{"compound": "cubic SnNi4SiO8", "space_group": "F-43m", "system": "under 8 GPa", "method": "vdW-DF", "maximum site-projected spin moment [μ_B]": 1.563}
{"compound": "Cu4Sn", "space_group": "I4/m", "system": "+1.6% biaxial strain in the (001) plane", "method": "PBEsol", "calculated bandgap [eV]": 0.00}